1. Cs12Cu11O12 (space group C2): HSE Heyd–Scuseria–Ernzerhof (HSE06) energy gap Eg 2.22 eV
2. Zr₃V₅Co (space group Imma): r²SCAN ΔHf -0.04 eV/atom
3. Na₃Co(BO₃)₂ (space group P1̄): GGA-PBEsol ΔHf -1.87 eV/atom
4. Sr2Ac6O11 (space group R-3m), compare: mixture: PBE against the same mixture PBE decomposition energy Ed (compound minus competing-phase mixture) 36 meV/atom